Computed values

PBE gives Li2O11V4 (#12) a mean distance from the Li site to its 5 nearest neighbours of 2.233 Å.